First-principles data

1. TaNb₃Co₄P₄ (space group Pm): r²SCAN theoretical density 9.033 g/cm³, ⟨dNN⟩ 2.337 Å, a-axis length 6.101 Å, lattice constant b 3.573 Å, unit-cell parameter c 6.908 Å, β (conventional cell) 90.03 deg